First-principles data

initially bare Cu(110), then modified (added Cl: 11.2 per nm²), recoil ejection of Cl from the surface, kick along the outward normal to the Cl atom, which has 2 Cl-Cu bonds to the surface and is outermost, 0.72 nm² cell at 0 K, one trajectory after a recoil of 4.817 eV
functional: r²SCAN molecular dynamics
max. Cl restoring force: 1.83 eV/Å
outward z-displacement of Cl at max. force: 0.96 angstrom
ejection angle from the surface normal as the Cl clears the surface: 32 deg
in-plane Ek of the Cl recoil as it escapes the surface: 0.36 eV
slab kinetic energy as the Cl atom clears the surface: 0.34 eV
largest displacement of any substrate atom when the chlorine atom breaks free of the surface: 0.57 angstrom